## tungsten disulfide, free-standing 2D crystal, bilayer, one layer rotated by 180°, S at the hollow site
PET-MAD-S 1.6+D3(BJ) (machine-learned potential) results
interlayer binding energy Eb of the two sheets: 0.489 J m-2